Calculated properties

Task: estimate the SevenNet-0 (machine-learned potential) result for Ni2Pb2Sr [I4/mmm, No. 139] (remark: doubtful: it relaxed to a cell whose proportions differ from the given one's by over 8%).
Answer: heat of formation -0.11 eV atom⁻¹